DFT results

## Cu4Fe7In12TiO33 in P-6
r2SCAN+U results
shear elastic modulus: 55 GPa
elastic modulus: 151 GPa

## SrV2O4 in I41/amd, No. 141
r2SCAN+U results
ΔHf: -2.63 eV/atom

## Ti2Si2O7 in C2/m, No. 12
HSE06 results
mean atomic volume: 11.0 Å3/atom

## ErCoGe in P63mc, No. 186
r2SCAN results
ΔHf: -0.60 eV/atom

## Cu3FeRh4O9 in P-6m2, No. 187
r2SCAN+U results
mean atomic volume: 11.6 Å3/atom

## Cs5BaMg6Mn6Bi12 in Pmm2, No. 25
r2SCAN results
net magnetic moment μ: 0.83 Bohr magnetons per atom

## BiSb2Se5 in P2/c, No. 13
r2SCAN+rVV10 results
net magnetic moment μ: 0.00 Bohr magnetons per atom

## YCrMoN4 in Imm2, No. 44
r2SCAN results
mean atomic volume: 11.6 Å3/atom

## Zn3ScN3 in P63/mmc
r2SCAN results
density: 5.91 g/cm3
E_hull (compound itself excluded from the hull): -6 meV/atom

## NaTiHg in P4/nmm
r2SCAN results
density: 6.30 g/cm3
E_hull (compound itself excluded from the hull): 295 meV/atom
cohesive energy (E_coh): 1.97 eV/atom
density of states at the Fermi level: 0.77 per eV per atom

## Ir2FeGa in Cmcm, No. 63
r2SCAN results
shear elastic modulus: 94 GPa
elastic modulus: 250 GPa

## Ca2LuY2Co5C5 in P42/mmc, No. 131
r2SCAN results
net magnetic moment μ: 0.00 Bohr magnetons per atom

## SrCu2F6 in C2/c, No. 15
r2SCAN results
density: 4.60 g/cm3
E_hull (compound itself excluded from the hull): 9 meV/atom
cohesive energy (E_coh): 4.29 eV/atom

## VRu2B in Cmce, No. 64
r2SCAN results
ΔHf: -0.45 eV/atom

## NaScGaZr2N5 in R3m, No. 160
HSE06 results
theoretical energy band gap: 1.29 eV

## PaCo2 in I41/amd, No. 141
r2SCAN results
ΔHf: -0.01 eV/atom

## Hf3Te5 in C2/m, No. 12
r2SCAN+rVV10 results
net magnetic moment μ: 0.00 Bohr magnetons per atom

## CdSnAs in R-3m, No. 166, pair: Cd Sn
PET-MAD, in a cluster expansion on structures that the potential relaxed and DFT didn't results
antisite fraction at 1000 K from an MLIP-based cluster expansion: 0.1 %
chemical ordering energy from a cluster expansion fitted to a machine-learning potential: 185 meV/atom

## Ra2Ba3AuSb3 in P63/mcm
r2SCAN results
ΔHf: -1.18 eV/atom

## Mn3Al4Si2 in C2
r2SCAN results
bulk elastic modulus: 91 GPa

## Yb2Si in Fm-3m, No. 225
HSE06 results
theoretical energy band gap: 0.33 eV

## MgCu4Sn in F-43m, (331) surface
r2SCAN results
surface energy γ: 1.46 J m-2

## SrSb2Te4 in P-3m1
r2SCAN results
ΔHf: -0.65 eV/atom

## YMnCoSi2 in I-4m2
r2SCAN results
E_hull (compound itself excluded from the hull): 24 meV/atom